## bare W(110), W atom (in F3W; bonded to 3 F, and to 2 W of the surface) of the adsorbed product of the step WF4* → WF3* + F* (earlier: WF6 dissociates at its bond to F, then the fragment gives F to the face), coverage 0.88 per nm²
PBEsol ΔSCF on r2SCAN+rVV10 geometries results
remark: its lab check passed, but had no case like this; the product may have lower forms; less sure for a transition metal in a compound
W 4f7/2 binding energy (referenced to the Fermi level, calibrated to one measured line): 31.92 eV
W 4f7/2 CLS relative to the substrate component: 0.53 eV